Calculated properties

HSE run on K2CdP2O7 (C2/c), S substituting for O (site 3 of 4), on 1 of 14 sublattice sites finished: computed largest gap near EF = 4.362 eV, computed E_LUMO − E_HOMO = 4.362 eV
HSE run on Y3Ag4InS8 (C2/m) finished: computed largest gap near EF = 2.057 eV, computed E_LUMO − E_HOMO = 2.057 eV